{"formula": "monoclinic Ge3As2Te6", "sg": "C2/m, no. 12", "xc": "HSE06 with spin-orbit coupling", "CB-edge spin splitting Δc from HSE06 [meV]": 0.000, "HSE06 band gap including spin-orbit coupling [eV]": 0.34, "HSE06 spin-splitting energy ΔE at the VBM [meV]": 0.000, "coefficient of the k-linear term in the valence-band-edge spin splitting calculated with HSE06 [eV Å]": 0.00, "HSE06 linear spin-splitting constant α_CBM [eV Å]": 0.00, "HSE06 lowest direct band gap minus fundamental band gap, both including spin–orbit coupling [eV]": 0.03}
{"formula": "tetragonal Ti6PtPb", "sg": "P-4m2, no. 115", "xc": "r2SCAN", "remark": "the magnetic order is undecided", "net magnetic moment μ [Bohr magnetons per atom]": 0.05}
{"formula": "monoclinic Cs3KSnO4", "sg": "P21/c, no. 14", "xc": "r2SCAN", "modulus of rigidity [GPa]": 12, "Young modulus [GPa]": 32}
{"formula": "hexagonal ScCuGe", "sg": "P-62m, no. 189", "case": "spin-orbit: if heavy", "xc": "r2SCAN with the coupling to phonons", "Sommerfeld coefficient γ (r2SCAN, SOC-corrected where applicable) [mJ/(mol K²)]": 1.16}
{"formula": "monoclinic Bi(IO3)(SeO4)", "sg": "P21/c, no. 14", "xc": "r2SCAN+rVV10", "net magnetic moment μ [Bohr magnetons per atom]": 0.00}
{"formula": "monoclinic Nb3MoO8", "sg": "Cm, no. 8", "xc": "r2SCAN+U", "maximum local magnetic moment [Bohr magnetons]": 1.60, "saturation magnetization [T]": 0.00, "E(lowest non-FM order) − E(FM) [meV per magnetic atom]": -41}
{"formula": "tetragonal AlTaO4", "sg": "I41md, no. 109", "xc": "Meep, on r2SCAN with the gap of HSE06", "wire-grid polarizer extinction ratio at 193 nm [dB]": 35.8, "WGP transmission T (λ = 193 nm) [%]": 21}
{"formula": "rhombohedral Al5Se8", "sg": "R-3m, no. 166", "xc": "r2SCAN+rVV10, with independent particles", "imaginary refractive index k of the film at 193 nm": 2.19, "film refractive index at 193 nm": 2.67, "layer thickness d (OD = 3, λ = 193 nm) [nm]": 47}